Calculated properties

Formula & Space group & Case & Method & Remark & Result \\
\hline
zinc-blende GaP & F-43m & Ag migration by the interstitial mechanism, path: the lowest for long-range travel, charge +1 & DFT (PBEsol) & a rival form or path lies close; not checked against measurements & ΔV$_{m}$ (> 0 if the migration barrier rises under compression) 3.2 Å³; rate of change of the diffusion barrier with equibiaxial tensile strain in the (001) plane -19 meV/%; lowest (signed) strain coefficient of the migration energy among orientations, under uniaxial tension along [110] -25 meV/%; (∂E$_{m}$/∂ε)_max over orientations, uniaxial stress along [110], tension positive 6 meV/% \\
wurtzite aluminum nitride & - & Ir incorporated on the Al sublattice (Ir$_{\mathrm{Al}}$), total magnetization (μB): 3 for q = -1, 2 for q = -2 & HISS & such values missed their lab check & E(q = -1, R$_{eq}$ of q = -2) − E(q = -1, R$_{eq}$ of q = -1) 1.05 eV; Huang–Rhys factor on the q = -1 potential energy surface, starting from the q = -2 structure 57; effective phonon frequency ħΩ for charge state -1 in the -1/-2 configuration coordinate diagram 15 meV; E(q = -2, R$_{eq}$ of q = -1) − E(q = -2, R$_{eq}$ of q = -2) 0.89 eV; Huang–Rhys factor on the q = -2 potential energy surface, starting from the q = -1 structure 39; effective phonon frequency ħΩ for charge state -2 in the -1/-2 configuration coordinate diagram 19 meV \\
diamond-cubic germanium & - & O–N defect pair (O$_{\mathrm{i}}$–N$_{\mathrm{Ge}}$), defect charge +1, Cs point symmetry, lattice constants taken from experiment & RPBE & - & ⟨d(O–Ge)⟩ (defect O, 2 neighbors, 64-site cell, 1 k-point) 1.796 Å; ⟨d(N–Ge)⟩ (defect N, 2 neighbors, 64-site cell, 1 k-point) 2.055 Å \\
wurtzite gallium(III) nitride & - & vacancy–S defect pair (v$_{\mathrm{N}}$–S$_{\mathrm{N}}$), charge +1, spin 1/2, about C1 symmetry, nucleus: Ga with 2 N at 1.95 Å, 1 S at 2.34 Å and 1 Ga at 2.62 Å, 3.16 Å from the atom with the most spin & hybrid DFT (HSE06) & the isotropic part lacks core polarization & ⁶⁹Ga isotropic hyperfine coupling 929 MHz; b(⁶⁹Ga) (axial hf term, A∥ = a + 2b) 40.4 MHz \\
the gas-phase protolysis Rh(EtCp)(cod) + CH3OH → Rh(CH3O)(cod) + EtCpH & - & EtCpH: 1-ethylcyclopentadiene, cod: 1,5-cyclooctadiene & ωB97X-D3(BJ) & - & Δ$_{r}$S(298 K, 1 bar) 27.4 J/(mol K); zero-point energy difference (products minus reactants) -6.1 kJ/mol \\
amorphous In-Ga mixed oxide with a molar In-to-Ga ratio of 1:2 & - & Ga atom (bonded to 4 O at 1.85 to 1.89 Å), melt-quench model no. 7, without defects & HSE06 on r2SCAN geometries & such values missed their lab check; a learned potential made the glass & ⁷¹Ga quadrupole coupling constant (C_Q) -16.5 MHz \\
a-As$_{2}$Se$_{3}$ & - & one CO2 molecule, saddle point at a single cell's diffusion bottleneck, whose center is 2.23 Å from the closest atom of the guest-free glass, closest contact d(C–As) = 2.92 Å & r2SCAN+rVV10 & a learned potential made the glass; a lower path may be missing & highest harmonic frequency of the guest (host atoms fixed) 2380 cm⁻¹; harmonic wavenumber ν̃ of the 2nd highest guest mode in a rigid glass matrix 1340 cm⁻¹; harmonic vibrational frequency of the guest's 3rd highest mode with the glass atoms frozen 590 cm⁻¹; 4th highest harmonic frequency of the guest (host atoms fixed) 510 cm⁻¹; 5th highest harmonic frequency of the guest (host atoms fixed) 190 cm⁻¹; 6th highest harmonic frequency of the guest (host atoms fixed) 180 cm⁻¹ \\
amorphous SiO2 with 4.1 OH per nm² & - & Sb atom (in ClSb; bonded to Cl, and to 2 O of the surface) of the adsorbed product of the step O-H* + O-SbCl2* → (O)2SbCl* + HCl (earlier: SbCl3 binds at O-H and loses Cl as HCl), coverage 0.69 per nm² & r2SCAN on r2SCAN+rVV10 geometries & one small patch, and a learned potential made the glass; the surface is metastable, as it has a lower form; the product may have lower forms; less sure, as electrons probably drifted into a level that the hole pulls down & Bader charge on Sb in the core-hole state, including the charge of the hole 2.26 e; Bader electrons gained by the adsorbate upon core-hole creation (overestimates the charge transfer) 0.38 \\
Hf-O bond-breaking reaction in wet etching of Hf silicate by aqueous HF (cluster model HfF$_{3}$-OSi(OH)$_{3}$) & - & 3 additional explicit H₂O, etchant at 1 mol L⁻¹, path starting with binding of the new group at the metal center & ωB97M-V/C-PCM//B3LYP-D4 & this method missed its lab check; in ωB97M-V/SMD it lies below a neighboring minimum, so is no barrier from that side; includes the metal's uptake of water; the metal may hold too few waters; forms with a further bridge, which can be much lower, were left out & ΔG‡(TS2, H transfer) measured from the separated reactants at 25 °C -121.3 kJ/mol \\
ZnO (wurtzite), Sn content 2.08% of cation sites, compensating cation vacancies 2.08% of cation sites & - & zero stress, one Zn$_{46}$SnO$_{48}$ special quasirandom structure (SQS), single-domain & DFT (r2SCAN) & the same calculation in r2SCAN+rVV10 missed its lab check & piezoelectric coefficient d$_{33}$ 14.1 pm/V; piezoelectric coefficient d$_{31}$ -6.2 pm/V; piezoelectric coefficient d$_{15}$ -12.4 pm/V; d33,f piezo coefficient of a clamped thin film (c-axis direction) 7.41 pm/V \\
o-Hf$_{0.5}$Zr$_{0.5}$O$_{2}$(100) on a-SiO$_{2}$ & - & Zr atom (bonded to 6 O at 2.07 to 2.28 Å; 2.2 Å from the defect's centre; 4.0 Å into the orthorhombic Hf0.5Zr0.5O2 from the interface) at an O vacancy (charge +1; spin moment 1 μB; 4.5 Å into the orthorhombic Hf0.5Zr0.5O2 from the interface) in a stack & PBEsol ΔSCF on HSE06 geometries & atoms' shifts narrowly missed their lab check; one small model of the interface; the alloy is an ordered stand-in; the mean of any spin-split line; includes a move of the unpaired electrons, which photoemission may not show & Zr 3d CLS referenced to the mean line inside the orthorhombic Hf$_{0.5}$Zr$_{0.5}$O$_{2}$ without the defect -0.45 eV \\
W in place of Al at the Σ = 9 (221) symmetric tilt grain boundary (tilt axis [1-10]) in CsCl-type NiAl & - & one impurity atom per 0.74 nm² & DFT (r2SCAN) & not checked against measurements; the cut leaves faces that lie above the crystal's plain ones & Rice-Wang ΔW$_{sep}$ per solute, most favorable free-surface site on either side of the fracture (< 0 embrittling) 0.10 eV; Δ(2γ_int), solute at its most stable site on either fracture surface 0.02 J m⁻²; free-surface segregation energy ΔE$_{seg}$^FS in NiAl, relative to the solute on a substitutional bulk site, for the most stable site on either fracture surface (negative = segregation favored) -0.69 eV \\
initially clean W(110) with 7.1 F atoms added per nm² & - & recoil ejection of WF2 from the surface, 12.25 eV outward recoil normal to the surface applied to all of WF$_{2}$ including shared ligands, one trajectory, 10 W-W and 3 F-W bonds to the surface, W 1.55 Å below the highest atom, A = 0.85 nm², T = 0 K & r2SCAN molecular dynamics & - & normal translational energy of WF$_{2}$ at t = 184.49 fs 1.31 eV; normal translational energy of WF$_{2}$ at t = 236.79 fs 0.80 eV; normal translational energy of WF$_{2}$ at t = 302.17 fs 0.67 eV \\
SiH2I adsorbed on Ni/Si-terminated NiSi(111) precovered with 1.9 dmap per nm² & - & 1.54 nm² cell, dmap: 1-dimethylamino-2-propoxide & r2SCAN+rVV10//rev-vdW-DF2 & the same calculation in rev-vdW-DF2 missed its lab check on clean surfaces; the layer has a lower arrangement that the search missed & reaction energy to form it from the gases SiH$_{4}$, HI and H$_{2}$ -1.93 eV \\
nickel germanide & Pnma & structure type MnP, b < a < c, shear plane (101), shear direction [010], all other σ$_{ij}$ = 0 & DFT (r2SCAN) & - & strain along the plane normal under 1.4% shear 0.0 %; strain along the plane normal under 3.5% shear 0.1 %; strain along the plane normal under 7% shear 0.4 %; strain along the plane normal under 8.8% shear 0.6 %; strain along the plane normal under 10.5% shear 0.8 % \\
hafnon (hafnium orthosilicate) & - & N–F defect pair (N$_{\mathrm{O}}$–F$_{\mathrm{O}}$), charge 0, atom: N with 1 Si at 1.62 Å and 2 Hf at 2.08 to 2.13 Å, part of the defect & r2SCAN ΔSCF & such values missed their lab check & N 1s core-level binding energy shift relative to substitutional N on the O site in charge state -1 0.76 eV; initial-state contribution to the N 1s core-level shift relative to substitutional N on the O site in charge state -1 0.67 eV; N 1s XPS shift due to final-state effects (referenced to nitrogen substituting for oxygen in the -1 charge state) 0.09 eV \\